| Formula | Space group | System | Theory | Remark | Result | measured |
|---|---|---|---|---|---|---|
| Cs2HfBr6 | R-3m | - | PBEsol | - | formation energy from the elements -1.84 eV per atom | Cs2HfBr6 (Fm-3m): formation enthalpy = -1793 kJ/mol (298 K) |
| Ta2V3Mn | R-3m, rhombohedral | - | r2SCAN+rVV10 | - | cell volume per atom 14.3 Å³/atom | - |
| CaZn5S4Se2 | P3m1, trigonal | - | MACE-MPA-0+D3(BJ) (machine-learned potential) | without LO-TO splitting | highest-frequency Γ mode without LO–TO splitting 324 1/cm | - |
| RbHS | Cmcm, orthorhombic | biaxially strained by +2% in the (001) plane, cell otherwise fixed | HSE06 | - | theoretical electronic band gap 4.14 eV | - |
| CdSiBr6 | R-3, rhombohedral | - | r2SCAN+D3(BJ)-ATM | - | lowest zone-center optical phonon frequency (negative if imaginary) 51.28 1/cm; direction-averaged optical dielectric constant 4.803; zero-frequency electronic refractive index (directional average) 2.192 | - |
| ordered BaS0.25Se0.75 | P4/mmm, tetragonal | - | PBEsol | - | stiffness matrix element C13 14.58 GPa; stiffness matrix element C33 96.20 GPa; stiffness matrix element C44 16.00 GPa; Voigt-Reuss-Hill Poisson ratio ν_VRH 0.263; polycrystalline longitudinal sound velocity 3.838 km/s; shear sound speed (polycrystalline) 2.178 km/s | - |
| ZnAlSiN3 | P21 | - | PBEsol | - | lowest zone-center optical phonon frequency (negative if imaginary) 151.6 1/cm; direction-averaged optical dielectric constant 5.004; zero-frequency electronic refractive index (directional average) 2.237 | - |
| BaCdCu2O4 | Cmmm, orthorhombic | - | HISS | - | theoretical electronic band gap 0.00 eV | - |
| ZnIn2SnAs4 | I-42m, tetragonal | - | MGGAC | - | theoretical electronic band gap 1.05 eV | - |
| Ga2S3 | Imm2, orthorhombic | - | AM05 | - | theoretical direct band gap 1.548 eV | Ga2S3 (Cc): band gap = 3.2 eV |
| Au2CrO2 | P-3m1, trigonal | (0001)-plane biaxial strain: -1% | CHGNet 0.3.0 (machine-learned potential) | - | cell volume per atom 13.7 Å³/atom | - |
| TiNbSnC | P-3m1 | on the lattice of TiNbGaC | r2SCAN | - | electron-phonon resistivity at 300 K 15.4 micro-ohm cm | - |
| RbAu2PSe4 | I222, orthorhombic | at p = 1.5 GPa | SOGGA | - | cell volume per atom 25.5 Å³/atom | - |
| Cd2Mg3S2Te3 | R3m | - | HSE06 | - | theoretical electronic band gap 1.49 eV | - |
| Ag2CdGeS2TeSe | P1, triclinic | - | HSE06 | - | highest Γ-point phonon frequency of the simulation cell 365.5 1/cm; excess enthalpy over a mechanical mixture of C2 Ag2CdGeS2Te2 and C2 Ag2CdGeS2Se2 3.674 meV per atom | - |
| K2SrCdBiSb | I212121, orthorhombic | - | r2SCAN | - | theoretical electronic band gap 0.72 eV | - |